Computed values

r²SCAN run on hexagonal LaH3O3 (P63/m), neutral interstitial lithium (Li_i), 28-atom cell, from the pure elements finished: ΔE_f = 0.7 eV
BEEF-vdW run on ScIrGa2 (001) (P21/m), 9.6 Å film finished: workfunction = 3.6 eV
AM05 run on 4H-Ag, substitutional antimony dopant (Sb_Ag) (site 1 of 2), 1 in 36 finished: density of electronic states g(E) within roughly 0.4 eV on either side of the Fermi level = 0.289 states/eV per atom
HSE06 run on ordered NaBr0.2I0.8 (100) (I4/mmm), 9.0 Å film finished: ionization energy = 6.3 eV
HSE12 run on SrMg11Ni (C2/m) finished: density of electronic states g(E) within roughly 0.4 eV on either side of the Fermi level = 0.427 states/eV per atom
PET-OMat-S (machine-learned potential) run on YFe2BSi (I4mm) finished: volume per atom = 13 Å3/atom
PET-OMat-S (machine-learned potential) run on SrFeRhAs2 (100) (I-4m2), 4.0 Å film finished: E_surf = 0.9 J/m^2
MS1 run on SrS3 (Aea2) finished: volume per atom = 26 Å3/atom
r²SCAN run on Rh2Ir5Pt (C222) finished: density ρ = 19.93 g/cm³, ⟨d_NN⟩ = 2.695 Å, a-axis length = 5.432 Å, b = 7.688 Å, lattice parameter c = 5.436 Å, mean Pt–neighbor distance (12 nearest neighbors) = 2.724 Å
PBEsol run on Sc2Ni2Zn (Immm) (remark: without LO-TO splitting) finished: highest-frequency Γ mode without LO–TO splitting = 280 cm^-1
r²SCAN run on Sr3Cr2O8 (R-3m), neutral oxygen vacancy defect (v_O) (2-fold site), 26-atom cell finished: average outward displacement of the defect's nearest neighbors = 0.114 Å, maximum host-atom displacement Δr_max = 0.114 Å
HISS run on CsSnFBr2 (P-1), neutral interstitial bromine (Br_i), 30-atom cell finished: calculated widest gap in the density of states around E_F = 2.239 eV, calculated gap between the highest occupied and lowest unoccupied levels = 1.318 eV, net μ_spin per cell = 1 Bohr magnetons, maximum local spin moment = 0.149 Bohr magnetons
LDA run on Li2InSbSe4 (I-4m2) (remark: doubtful: it includes the strain energy of another functional's geometry) finished: E_form = -0.7 eV atom⁻¹
r2SCAN+D3(BJ) run on CaBiO3 (P21/c) finished: volume per atom = 14 Å3/atom
r2SCAN-L run on Heusler MnCo2Si (Fm-3m) finished: density of electronic states g(E) within roughly 0.4 eV on either side of the Fermi level = 0.314 states/eV per atom, spin polarization near the Fermi level = 95.33 %, maximum local spin moment = 3.051 Bohr magnetons [lab value: ordered moment = 3.6 μB (L21, for Mn)]
LDA run on Cd3Ga2GeO8 (Cm), neutral oxygen vacancy defect (v_O) (site 2 of 8), 28-atom cell, from the pure elements (remark: doubtful: it includes the strain energy of another functional's geometry) finished: ΔE_f = 3.6 eV